At the r²SCAN with hybrid band edges level, the Al0.7Ta0.3O1.31N0.33/GaN interface (remark: a learned potential made the glass; this method failed a lab check: barrier for electrons) shows an electron barrier of 1.837 eV. At the r²SCAN with HSE06 band edges level, MgPd on GaSb(110) (remark: this method failed its lab check) shows an electron barrier of 0.27 eV and a hole barrier of 0.26 eV.